the reaction SiBr* → Br* + Si* on Mo(110) precovered with 14.3 Si per nm², 1.12 nm² cell / RPBE//rev-vdW-DF2 (remark: the surface itself rearranges; a lower path, on which other bonds change too, may exist; the clean surface's value is doubtful) / ΔE_TS relative to the clean surface (gas-phase reference for both): 1.82 eV